DFT results

According to r2SCAN+D4, Al2ZrTe4Cl2 (P-3m1, trigonal) has a D_calc of 4.16 g/cm³, a decomposition energy ΔE_d (compound minus competing phases) of 25 meV per atom and a N(E_F) of 0.03 per eV per atom.
At the r2SCAN level, K2NaCl3 (Cmmm, orthorhombic) shows a D_calc of 2.01 g/cm³, a decomposition energy ΔE_d (compound minus competing phases) of 38 meV per atom and a cohesive energy (E_coh) of 3.27 eV/atom.
According to r2SCAN, CaPb3F8 (Pm-3m, cubic) has a D_calc of 6.91 g/cm³, a decomposition energy ΔE_d (compound minus competing phases) of 14 meV per atom and a cohesive energy (E_coh) of 4.43 eV/atom.
According to PBEsol, LaY3 (Cmcm, orthorhombic) has a D_calc of 5.22 g/cm³ and a N(E_F) of 1.81 per eV per atom.
At the r2SCAN+rVV10 level, HgIn2Se2 (P-3m1, trigonal) shows a D_calc of 6.47 g/cm³, a decomposition energy ΔE_d (compound minus competing phases) of 40 meV per atom and a cohesive energy (E_coh) of 2.77 eV/atom.
According to r2SCAN, Zr2BeSi (Amm2) has a D_calc of 5.34 g/cm³, a decomposition energy ΔE_d (compound minus competing phases) of 7 meV per atom, a cohesive energy (E_coh) of 5.64 eV/atom and a N(E_F) of 0.57 per eV per atom.
At the r2SCAN level, HfTa2C2 (R-3m, rhombohedral) shows a D_calc of 14.13 g/cm³, a decomposition energy ΔE_d (compound minus competing phases) of -4 meV per atom, a cohesive energy (E_coh) of 8.36 eV/atom and a N(E_F) of 0.18 per eV per atom.
At the PBE level, Li2Mg2In (R-3m, rhombohedral) shows a D_calc of 2.86 g/cm³, a decomposition energy ΔE_d (compound minus competing phases) of 15 meV per atom, a cohesive energy (E_coh) of 1.89 eV/atom and a N(E_F) of 0.24 per eV per atom.
According to r2SCAN, ZrAuGa (F-43m, cubic) has a D_calc of 9.67 g/cm³, a decomposition energy ΔE_d (compound minus competing phases) of 31 meV per atom and a cohesive energy (E_coh) of 4.63 eV/atom.
According to r2SCAN, NaHg2InO4 (C2/m, monoclinic) has a D_calc of 7.98 g/cm³, a decomposition energy ΔE_d (compound minus competing phases) of 23 meV per atom and a cohesive energy (E_coh) of 3.09 eV/atom.
According to r2SCAN, CsMgI3 (P63/mmc, hexagonal) has a D_calc of 4.26 g/cm³, a decomposition energy ΔE_d (compound minus competing phases) of -7 meV per atom and a cohesive energy (E_coh) of 2.70 eV/atom.
According to r2SCAN, PrNi2Pt3 (P6/mmm, hexagonal) has a D_calc of 14.04 g/cm³, a decomposition energy ΔE_d (compound minus competing phases) of -19 meV per atom and a N(E_F) of 0.86 per eV per atom.
According to r2SCAN, YCuSi (P63/mmc, hexagonal) has a D_calc of 5.36 g/cm³ and a N(E_F) of 0.42 per eV per atom.
According to r2SCAN, Na3Sc7S12 (C2/m) has a D_calc of 2.81 g/cm³, a decomposition energy ΔE_d (compound minus competing phases) of 3 meV per atom and a cohesive energy (E_coh) of 5.14 eV/atom.
According to r2SCAN+rVV10, Na4SnSb3 (Amm2) has a D_calc of 4.63 g/cm³, a cohesive energy (E_coh) of 2.43 eV/atom and a N(E_F) of 0.178 per eV per atom.
According to r2SCAN+rVV10, KBaBi (P63/mmc, hexagonal) has a D_calc of 5.34 g/cm³ and a cohesive energy (E_coh) of 2.84 eV/atom.